formula, space group, case, functional, Np isomer shift relative to NpAl2 [mm/s]
Br4Cs2F2Np, No. 12, recoil-free γ-ray resonance absorption by neptunium-237, r2SCAN, -5